{"compound": "SrB₄O₆F₂", "space_group": "P-1", "method": "r2SCAN", "bulk modulus K [GPa]": 27}
{"compound": "PuH₂Cl₈", "space_group": "P-1", "method": "r²SCAN+rVV10", "energy above the convex hull [meV per atom]": 117, "cohesive energy [eV per atom]": 2.84, "mass density [g/cm³]": 3.23, "formation energy E_f calculated with spin–orbit coupling (SOC) [eV per atom]": -1.163}
{"compound": "wolframite-type MgMoO4", "space_group": "P2/c", "method": "r2SCAN", "remark": "elastically unstable", "mass density [g/cm³]": 4.69}
{"compound": "WMo2Te4S2", "space_group": "P3m1", "method": "r²SCAN+rVV10", "volume-normalised absorption cross-section of a small spherical particle in water over 400–700 nm [μm²/μm³]": 6.5, "volume-normalised absorption cross-section of a small spherical particle in water over 700–1350 nm [μm²/μm³]": 0.90}
{"compound": "CaCu₆Al₆", "space_group": "Immm", "method": "r2SCAN", "intensity reflection coefficient at 450 nm [%]": 58, "intensity reflection coefficient at 550 nm [%]": 58, "intensity reflection coefficient at 633 nm [%]": 59, "intensity reflection coefficient at 650 nm [%]": 60}
{"compound": "ZrCrAl", "space_group": "Imma", "method": "r2SCAN", "ΔE_f [eV per atom]": -0.30}
{"compound": "SrNbO₃", "space_group": "I4/mcm", "method": "r2SCAN", "wavelength at the reflectance minimum [nm]": 500, "reflectance at the local minimum of the reflection spectrum [%]": 0.0}
{"compound": "C₁₀H₁₁CdNO₈", "space_group": "P-1", "method": "r²SCAN+rVV10", "atomic volume [Å³ per atom]": 9.2}